First-principles data

melt-quenched amorphous Al0.42Y0.32Hf0.26OxNy (N/(N+O) = 0.35) by r²SCAN+rVV10 (remark: a learned potential made the glass; this method failed its lab check; its conductivities tend to be low) => Allen–Feldman κ at 100 K 0.367 W/(m·K), Allen–Feldman κ at 150 K 0.517 W/(m·K), Allen–Feldman κ at 200 K 0.632 W/(m·K), Allen–Feldman κ at 250 K 0.718 W/(m·K), Allen–Feldman κ at 400 K 0.861 W/(m·K), Allen–Feldman κ at 500 K 0.907 W/(m·K)
melt-quenched amorphous In0.51Zn0.49O1.255 by r²SCAN+rVV10 (remark: a learned potential made the glass; this method failed its lab check; its conductivities tend to be low) => Allen–Feldman κ at 600 K 0.847 W/(m·K)
melt-quenched amorphous Zr0.58Hf0.27La0.15OxNy (N/(N+O) = 0.28) by r²SCAN+rVV10 (remark: a learned potential made the glass; this method failed its lab check; its conductivities tend to be low) => Allen–Feldman κ at 100 K 0.423 W/(m·K), Allen–Feldman κ at 150 K 0.588 W/(m·K), Allen–Feldman κ at 200 K 0.707 W/(m·K), Allen–Feldman κ at 250 K 0.792 W/(m·K), Allen–Feldman κ at 400 K 0.923 W/(m·K), Allen–Feldman κ at 500 K 0.962 W/(m·K)
melt-quenched amorphous Si0.36Al0.35Ti0.22P0.07O1.86 by r²SCAN+rVV10 (remark: a learned potential made the glass; this method failed its lab check; its conductivities tend to be low) => Allen–Feldman κ at 100 K 0.457 W/(m·K), Allen–Feldman κ at 150 K 0.645 W/(m·K), Allen–Feldman κ at 200 K 0.778 W/(m·K), Allen–Feldman κ at 250 K 0.874 W/(m·K), Allen–Feldman κ at 400 K 1.04 W/(m·K), Allen–Feldman κ at 500 K 1.10 W/(m·K)
melt-quenched amorphous Hf0.84Ti0.16O2 by r²SCAN+rVV10 (remark: a learned potential made the glass; this method failed its lab check; its conductivities tend to be low) => Allen–Feldman κ at 600 K 1.04 W/(m·K)
melt-quenched amorphous Ge23Sb11Se66 by r²SCAN+rVV10 (remark: a learned potential made the glass; this method failed its lab check; its conductivities tend to be low) => Allen–Feldman κ at 100 K 0.128 W/(m·K), Allen–Feldman κ at 150 K 0.136 W/(m·K), Allen–Feldman κ at 200 K 0.140 W/(m·K), Allen–Feldman κ at 250 K 0.142 W/(m·K), Allen–Feldman κ at 400 K 0.145 W/(m·K), Allen–Feldman κ at 500 K 0.145 W/(m·K)
melt-quenched amorphous Sb33Se36Te31 by r²SCAN+rVV10 (remark: a learned potential made the glass; this method failed its lab check; its conductivities tend to be low) => Allen–Feldman κ at 100 K 0.158 W/(m·K), Allen–Feldman κ at 150 K 0.166 W/(m·K), Allen–Feldman κ at 200 K 0.169 W/(m·K), Allen–Feldman κ at 250 K 0.170 W/(m·K), Allen–Feldman κ at 400 K 0.172 W/(m·K), Allen–Feldman κ at 500 K 0.172 W/(m·K)
melt-quenched amorphous Ca0.4Si0.38Al0.22O1.49 by r²SCAN+rVV10 (remark: a learned potential made the glass; this method failed its lab check; its conductivities tend to be low) => Allen–Feldman κ at 100 K 0.469 W/(m·K), Allen–Feldman κ at 150 K 0.637 W/(m·K), Allen–Feldman κ at 200 K 0.745 W/(m·K), Allen–Feldman κ at 250 K 0.818 W/(m·K), Allen–Feldman κ at 400 K 0.937 W/(m·K), Allen–Feldman κ at 500 K 0.977 W/(m·K)
amorphous Hf50La39Al11 oxynitride with 13% N by r²SCAN+rVV10 (remark: a learned potential made the glass; this method failed its lab check; its conductivities tend to be low) => Allen–Feldman κ at 600 K 0.865 W/(m·K)
melt-quenched amorphous Sn0.47Ga0.45Zn0.08O1.695 by r²SCAN+rVV10 (remark: a learned potential made the glass; this method failed its lab check; its conductivities tend to be low) => Allen–Feldman κ at 100 K 0.450 W/(m·K), Allen–Feldman κ at 150 K 0.609 W/(m·K), Allen–Feldman κ at 200 K 0.719 W/(m·K), Allen–Feldman κ at 250 K 0.796 W/(m·K), Allen–Feldman κ at 400 K 0.919 W/(m·K), Allen–Feldman κ at 500 K 0.956 W/(m·K)
amorphous Zr53La23Hf12Ti12 oxide by r²SCAN+rVV10 (remark: a learned potential made the glass; this method failed its lab check; its conductivities tend to be low) => Allen–Feldman κ at 100 K 0.440 W/(m·K), Allen–Feldman κ at 150 K 0.616 W/(m·K), Allen–Feldman κ at 200 K 0.742 W/(m·K), Allen–Feldman κ at 250 K 0.831 W/(m·K), Allen–Feldman κ at 400 K 0.970 W/(m·K), Allen–Feldman κ at 500 K 1.01 W/(m·K)
amorphous C58H37Si5 at 2.459 g/cm³ by r²SCAN+rVV10 (remark: a learned potential made the glass; the glass is under strong stress; this method failed its lab check; its conductivities tend to be low) => Allen–Feldman κ at 100 K 0.385 W/(m·K), Allen–Feldman κ at 150 K 0.659 W/(m·K), Allen–Feldman κ at 200 K 0.903 W/(m·K), Allen–Feldman κ at 250 K 1.11 W/(m·K), Allen–Feldman κ at 400 K 1.54 W/(m·K), Allen–Feldman κ at 500 K 1.72 W/(m·K)
amorphous C63H18Si13N6 at 2.643 g/cm³ by r²SCAN+rVV10 (remark: a learned potential made the glass; the glass is under strong stress; this method failed its lab check; its conductivities tend to be low) => Allen–Feldman κ at 100 K 0.430 W/(m·K), Allen–Feldman κ at 150 K 0.726 W/(m·K), Allen–Feldman κ at 200 K 0.979 W/(m·K), Allen–Feldman κ at 250 K 1.19 W/(m·K), Allen–Feldman κ at 400 K 1.59 W/(m·K), Allen–Feldman κ at 500 K 1.74 W/(m·K)
melt-quenched amorphous Ge42S35Se23 by r²SCAN+rVV10 (remark: a learned potential made the glass; this method failed its lab check; its conductivities tend to be low) => Allen–Feldman κ at 600 K 0.204 W/(m·K)
melt-quenched amorphous As6Se79Si15 by r²SCAN+rVV10 (remark: a learned potential made the glass; this method failed its lab check; its conductivities tend to be low) => Allen–Feldman κ at 100 K 0.113 W/(m·K), Allen–Feldman κ at 150 K 0.119 W/(m·K), Allen–Feldman κ at 200 K 0.122 W/(m·K), Allen–Feldman κ at 250 K 0.124 W/(m·K), Allen–Feldman κ at 400 K 0.126 W/(m·K), Allen–Feldman κ at 500 K 0.127 W/(m·K)
melt-quenched amorphous Si–N–H (69 at.% Si, 16 at.% N and 15 at.% H, 2.211 g/cm3) by r²SCAN+rVV10 (remark: a learned potential made the glass; this method failed its lab check; its conductivities tend to be low) => Allen–Feldman κ at 600 K 0.699 W/(m·K)